Simulation summary

1. Y2HgO4 (space group C2/m): r²SCAN modulus of rigidity 53 GPa, Young's modulus of elasticity 138 GPa
2. AgScS₂ (space group #160): HSE06+D3 computed E_gap 2.08 eV